α-cristobalite SiO2(101) with 4.9 single silanols per nm², etch step (*O)3Ti(OH) + HF(g) → (*O)3TiF + H2O(g) (HF replacing OH; Ti in place of the reacting Si atom), 1.63 nm² cell; r²SCAN+rVV10; change in the cell's outward dipole (after the step, with any gaseous product gone, from the surface before the step) 0.03 e Å
hydrogen-terminated silicon (111) with one Si-H bond per top-layer atom, etch step H2O2(g) → H2O (near the surface, with no covalent bond to it) + O (on a further Si and a further H), with the surface's Si-H parted (the first reaction of H2O2 near the Si-Si back bond of (*Si)Si(OH)3; once the site has reacted with 2 H2O), 1.15 nm² cell; r²SCAN+rVV10; change in the cell's outward dipole (at the transition state, from the surface before the step) -0.22 e Å; Hirshfeld charge of the reacting Si atom (at the transition state) 0.42 e; change in the cell's outward dipole (with the products adsorbed, from the surface before the step) -0.03 e Å